* ordered Hf₀.₂₅Zr₀.₂₅Ti₀.₅S₂ (space group P-1, #2): MS1 (remark: doubtful: it includes the strain energy of another functional's geometry) enthalpy of mixing ΔH_mix from the C2/m end members ZrTiS₄ and HfTiS₄ 0.743 meV atom⁻¹